Computed values

formula & space group & system & method & remark & result \\
\hline
rhombohedral BaTiO3 & R3m & interstitial Cr & DD-RSH-CAM & a lower state may be missing; this method missed its lab check on levels & ZPL energy for electron capture by the +3 charge state 3.24 eV; d_FC (electron capture, initial charge state +3) 1.09 eV; mean energy of the phonons coupled to electron capture by a center of charge +3 79 meV; lower bound on the Huang–Rhys factor S for electron capture in charge state +3 13.9; classical electron capture barrier for charge state +3 1.05 eV; emission peak energy for radiative electron capture in charge state +3 2.14 eV \\
trigonal lithium metaniobate & - & Ru_i & DFT-HSE06 & a lower state may be missing; the guest may have taken a host atom's site; this method missed its lab check on levels & ZPL for capture of a valence-band hole (initial charge state +3) 2.67 eV; reorganisation energy λ for hole capture by a centre of charge +3 1.15 eV; average vibrational quantum for hole capture by a center of charge +3 68 meV; Huang–Rhys factor (lower bound) for hole capture in the +3 charge state 17.0; classical activation energy for non-radiative capture of a hole by the defect with charge +3 0.51 eV; peak emission energy E_em for hole capture at charge +3 (if radiative) 1.53 eV \\
zinc blende ZnSe & - & Fe_i & DFT-HSE06 & a lower state may be missing; this method missed its lab check on levels & ZPL energy for electron capture by the +2 charge state 1.32 eV; d_FC (electron capture, initial charge state +2) 0.44 eV; emission peak energy for radiative electron capture in charge state +2 0.88 eV; full width at half maximum of the emission band at room temperature for electron capture at charge +2 0.36 eV \\
hafnon (hafnium(IV) silicate) & - & B_O & DD-RSH-CAM & a charge may not be stable & ZPL for capture of a valence-band hole (initial charge state +2) 4.86 eV; reorganisation energy λ for hole capture by a centre of charge +2 2.16 eV; average vibrational quantum for hole capture by a center of charge +2 83 meV; Huang–Rhys factor (lower bound) for hole capture in the +2 charge state 26.1; classical activation energy for non-radiative capture of a hole by the defect with charge +2 0.85 eV; peak emission energy E_em for hole capture at charge +2 (if radiative) 2.71 eV \\
zinc blende GeSi & F-43m & Ru_Ge & DFT-HSE06 & - & ZPL for capture of a valence-band hole (initial charge state -1) 0.91 eV \\
t-zirconium(IV) oxide & - & Cd_Zr & r²SCAN with HSE06 band edges & - & ZPL energy for electron capture by the 0 charge state 3.98 eV; d_FC (electron capture, initial charge state 0) 3.52 eV; mean energy of the phonons coupled to electron capture by a center of charge 0 64 meV; classical electron capture barrier for charge state 0 0.01 eV \\
YAl3N4 & Cm & Sb on Y's site, an ordered alloy & r²SCAN with HSE06 band edges & - & ZPL for capture of a valence-band hole (initial charge state +1) 2.54 eV; reorganisation energy λ for hole capture by a centre of charge +1 1.08 eV; average vibrational quantum for hole capture by a center of charge +1 58 meV; Huang–Rhys factor (lower bound) for hole capture in the +1 charge state 18.7; classical activation energy for non-radiative capture of a hole by the defect with charge +1 0.49 eV; 300 K emission peak width (FWHM) for capture of a VBM hole by the +1 charge state 0.66 eV \\
cubic boron monophosphide & - & Co_B & r²SCAN with HSE06 band edges & this method missed its lab check on levels & ZPL energy for electron capture by the +1 charge state 1.22 eV \\
hexagonal gallium mononitride & - & Li_Ga & DD-RSH-CAM & - & ZPL energy for electron capture by the -1 charge state 2.07 eV; d_FC (electron capture, initial charge state -1) 0.76 eV; mean energy of the phonons coupled to electron capture by a center of charge -1 55 meV; lower bound on the Huang–Rhys factor S for electron capture in charge state -1 13.9; classical electron capture barrier for charge state -1 0.56 eV; emission peak energy for radiative electron capture in charge state -1 1.31 eV \\
CuAu-ordered GaAlAs2 & P-4m2 & Ta_Ga, alloy with an ordered atomic arrangement & DD-RSH-CAM & - & ZPL energy for electron capture by the +1 charge state 1.21 eV; d_FC (electron capture, initial charge state +1) 0.13 eV; mean energy of the phonons coupled to electron capture by a center of charge +1 33 meV; lower bound on the Huang–Rhys factor S for electron capture in charge state +1 4.0; classical electron capture barrier for charge state +1 2.16 eV; emission peak energy for radiative electron capture in charge state +1 1.07 eV \\
zinc blende indium monophosphide & F-43m & Ru_In & DFT-HSE06 & - & ZPL for capture of a valence-band hole (initial charge state 0) 0.83 eV; reorganisation energy λ for hole capture by a centre of charge 0 0.23 eV; average vibrational quantum for hole capture by a center of charge 0 28 meV; Huang–Rhys factor (lower bound) for hole capture in the 0 charge state 8.3; classical activation energy for non-radiative capture of a hole by the defect with charge 0 0.39 eV; peak emission energy E_em for hole capture at charge 0 (if radiative) 0.60 eV \\
sapphire (aluminum(III) oxide) & - & Mg_Al & r²SCAN with HSE06 band edges + a polaron self-interaction correction & this method missed its lab check on levels & ZPL energy for electron capture by the 0 charge state 6.52 eV; d_FC (electron capture, initial charge state 0) 1.40 eV; mean energy of the phonons coupled to electron capture by a center of charge 0 76 meV; lower bound on the Huang–Rhys factor S for electron capture in charge state 0 18.3; classical electron capture barrier for charge state 0 4.68 eV; full width at half maximum of the emission band at room temperature for electron capture at charge 0 0.81 eV \\
ZnInGaO4 & R3m & Re on Zn's site & DFT-HSE06 & - & ZPL energy for electron capture by the +4 charge state 2.08 eV; d_FC (electron capture, initial charge state +4) 0.94 eV; mean energy of the phonons coupled to electron capture by a center of charge +4 84 meV; lower bound on the Huang–Rhys factor S for electron capture in charge state +4 11.3; classical electron capture barrier for charge state +4 0.34 eV; emission peak energy for radiative electron capture in charge state +4 1.14 eV \\
β-carborundum & - & Ca_Si & DFT-HSE06 & - & ZPL for capture of a valence-band hole (initial charge state -1) 1.24 eV; reorganisation energy λ for hole capture by a centre of charge -1 0.43 eV; average vibrational quantum for hole capture by a center of charge -1 58 meV; Huang–Rhys factor (lower bound) for hole capture in the -1 charge state 7.3; classical activation energy for non-radiative capture of a hole by the defect with charge -1 0.39 eV; peak emission energy E_em for hole capture at charge -1 (if radiative) 0.81 eV \\
B4C (tetraboron carbide) & Cm & W_i & r²SCAN with HSE06 band edges & a lower state may be missing; a charge may not be stable & ZPL energy for electron capture by the +1 charge state 2.12 eV; d_FC (electron capture, initial charge state +1) 0.12 eV; mean energy of the phonons coupled to electron capture by a center of charge +1 92 meV; lower bound on the Huang–Rhys factor S for electron capture in charge state +1 1.3; classical electron capture barrier for charge state +1 8.21 eV; full width at half maximum of the emission band at room temperature for electron capture at charge +1 0.26 eV \\
monoclinic HfO2 & P21/c & S on O's site, on the 4e site with 3 Hf + 1 O neighbours at a mean 2.19 Å & r²SCAN with HSE06 band edges & - & ZPL energy for electron capture by the +2 charge state 3.40 eV; d_FC (electron capture, initial charge state +2) 2.18 eV; mean energy of the phonons coupled to electron capture by a center of charge +2 50 meV; lower bound on the Huang–Rhys factor S for electron capture in charge state +2 44.0; classical electron capture barrier for charge state +2 0.17 eV; full width at half maximum of the emission band at room temperature for electron capture at charge +2 0.90 eV \\
β-gallium sesquioxide & C2/m & B_Ga, at the 4i position with 4 O nearest neighbours at 1.85 Å on average & r²SCAN with HSE06 band edges + a polaron self-interaction correction & - & ZPL energy for electron capture by the +1 charge state 3.20 eV; d_FC (electron capture, initial charge state +1) 1.48 eV; mean energy of the phonons coupled to electron capture by a center of charge +1 64 meV; lower bound on the Huang–Rhys factor S for electron capture in charge state +1 23.1; classical electron capture barrier for charge state +1 0.49 eV; full width at half maximum of the emission band at room temperature for electron capture at charge +1 0.79 eV \\
zinc blende gallium monoarsenide & - & Pt_Ga & DFT-HSE06 & - & ZPL for capture of a valence-band hole (initial charge state -1) 0.70 eV \\
2H-MoS2 & P63/mmc & Mg on Mo's site & DFT-HSE06 & the carriers may be the host's own & ZPL for capture of a valence-band hole (initial charge state -2) 0.89 eV; reorganisation energy λ for hole capture by a centre of charge -2 0.02 eV; peak emission energy E_em for hole capture at charge -2 (if radiative) 0.87 eV; 300 K emission peak width (FWHM) for capture of a VBM hole by the -2 charge state 0.07 eV \\
diamond-cubic germanium & - & S_Ge & DD-RSH-CAM & an unsure finite-size correction; this method missed its lab check on levels & ZPL for capture of a valence-band hole (initial charge state 0) 0.40 eV; reorganisation energy λ for hole capture by a centre of charge 0 0.10 eV; average vibrational quantum for hole capture by a center of charge 0 25 meV; Huang–Rhys factor (lower bound) for hole capture in the 0 charge state 3.9; classical activation energy for non-radiative capture of a hole by the defect with charge 0 0.24 eV; peak emission energy E_em for hole capture at charge 0 (if radiative) 0.31 eV \\
anatase (titanium(IV) oxide) & - & Co_i & DFT-HSE06 & a lower state may be missing; this method missed its lab check on levels & ZPL for capture of a valence-band hole (initial charge state +2) 2.03 eV; reorganisation energy λ for hole capture by a centre of charge +2 1.40 eV; average vibrational quantum for hole capture by a center of charge +2 63 meV; Huang–Rhys factor (lower bound) for hole capture in the +2 charge state 22.1; classical activation energy for non-radiative capture of a hole by the defect with charge +2 0.07 eV \\
ceria (ceric oxide) & Fm-3m & Mg_Ce & r²SCAN with HSE06 band edges & - & ZPL energy for electron capture by the +1 charge state 2.44 eV; d_FC (electron capture, initial charge state +1) 0.78 eV; mean energy of the phonons coupled to electron capture by a center of charge +1 72 meV; lower bound on the Huang–Rhys factor S for electron capture in charge state +1 10.8; classical electron capture barrier for charge state +1 0.88 eV; full width at half maximum of the emission band at room temperature for electron capture at charge +1 0.60 eV \\
2H-molybdenum(IV) telluride & - & Y_Mo & r²SCAN+rVV10 with HSE06 band edges & the carriers may be the host's own; this method missed its lab check on levels & ZPL energy for electron capture by the 0 charge state 0.72 eV; d_FC (electron capture, initial charge state 0) 0.06 eV; full width at half maximum of the emission band at room temperature for electron capture at charge 0 0.13 eV \\
InAl7N8 & Cm & B_Al, ordered compound, not a random alloy, Wyckoff site 4b, 4 × N at d_avg = 1.89 Å & DD-RSH-CAM & - & ZPL energy for electron capture by the +1 charge state 3.61 eV; d_FC (electron capture, initial charge state +1) 0.86 eV; mean energy of the phonons coupled to electron capture by a center of charge +1 76 meV; classical electron capture barrier for charge state +1 2.20 eV; emission peak energy for radiative electron capture in charge state +1 2.75 eV; full width at half maximum of the emission band at room temperature for electron capture at charge +1 0.64 eV \\
wurtzite BeO & P63mc & interstitial F & r²SCAN with HSE06 band edges & a lower state may be missing & ZPL energy for electron capture by the 0 charge state 6.42 eV; d_FC (electron capture, initial charge state 0) 2.85 eV; mean energy of the phonons coupled to electron capture by a center of charge 0 89 meV; lower bound on the Huang–Rhys factor S for electron capture in charge state 0 31.9; classical electron capture barrier for charge state 0 1.12 eV; full width at half maximum of the emission band at room temperature for electron capture at charge 0 1.23 eV \\
LiNbO3-type lithium metatantalate & - & N_O & r²SCAN with HSE06 band edges & this method missed its lab check on levels & ZPL energy for electron capture by the 0 charge state 3.32 eV; d_FC (electron capture, initial charge state 0) 1.35 eV; mean energy of the phonons coupled to electron capture by a center of charge 0 60 meV; lower bound on the Huang–Rhys factor S for electron capture in charge state 0 22.6; classical electron capture barrier for charge state 0 0.72 eV; full width at half maximum of the emission band at room temperature for electron capture at charge 0 0.74 eV \\
α-trisilicon tetranitride & P31c & Zr_Si, substitutional on Wyckoff letter c (multiplicity 6), nitrogen coordination number 4, mean neighbour distance 1.74 Å & r²SCAN with HSE06 band edges & - & ZPL for capture of a valence-band hole (initial charge state -1) 5.03 eV; reorganisation energy λ for hole capture by a centre of charge -1 1.05 eV; average vibrational quantum for hole capture by a center of charge -1 85 meV; Huang–Rhys factor (lower bound) for hole capture in the -1 charge state 12.4; classical activation energy for non-radiative capture of a hole by the defect with charge -1 3.76 eV; 300 K emission peak width (FWHM) for capture of a VBM hole by the -1 charge state 0.73 eV \\
AlSb (aluminium antimonide) & F-43m & Fe_Al & DD-RSH-CAM & this method missed its lab check on levels & ZPL energy for electron capture by the 0 charge state 1.53 eV; d_FC (electron capture, initial charge state 0) 0.11 eV; mean energy of the phonons coupled to electron capture by a center of charge 0 34 meV; lower bound on the Huang–Rhys factor S for electron capture in charge state 0 3.2; classical electron capture barrier for charge state 0 4.66 eV; emission peak energy for radiative electron capture in charge state 0 1.42 eV \\
bixbyite diindium trioxide & - & substitutional vanadium impurity at the indium site, Wyckoff position 24d, coordinated by 6 O at an average distance of 2.19 Å & r²SCAN with HSE06 band edges + a polaron self-interaction correction & this method missed its lab check on levels & ZPL for capture of a valence-band hole (initial charge state +1) 1.68 eV; reorganisation energy λ for hole capture by a centre of charge +1 0.66 eV; average vibrational quantum for hole capture by a center of charge +1 66 meV; Huang–Rhys factor (lower bound) for hole capture in the +1 charge state 10.0; classical activation energy for non-radiative capture of a hole by the defect with charge +1 0.40 eV; 300 K emission peak width (FWHM) for capture of a VBM hole by the +1 charge state 0.53 eV \\
monoclinic diarsenic triselenide & - & Hf_As, 4e site, 3-fold Se coordination, ⟨d⟩ = 2.42 Å & DD-RSH-CAM & a charge may not be stable; this method missed its lab check on levels & ZPL for capture of a valence-band hole (initial charge state 0) 1.48 eV \\
rutile GeO2 & P42/mnm & Mo on Ge's site & r²SCAN with HSE06 band edges & - & ZPL energy for electron capture by the +2 charge state 2.73 eV; d_FC (electron capture, initial charge state +2) 0.74 eV; mean energy of the phonons coupled to electron capture by a center of charge +2 84 meV; lower bound on the Huang–Rhys factor S for electron capture in charge state +2 8.8; classical electron capture barrier for charge state +2 1.34 eV; full width at half maximum of the emission band at room temperature for electron capture at charge +2 0.61 eV \\
ScAl7N8 & Cm & Y on Sc's site, an ordered alloy & r²SCAN with HSE06 band edges + a polaron self-interaction correction & - & ZPL energy for electron capture by the +1 charge state 4.54 eV; d_FC (electron capture, initial charge state +1) 0.66 eV; mean energy of the phonons coupled to electron capture by a center of charge +1 71 meV; lower bound on the Huang–Rhys factor S for electron capture in charge state +1 9.3; classical electron capture barrier for charge state +1 5.67 eV; full width at half maximum of the emission band at room temperature for electron capture at charge +1 0.55 eV \\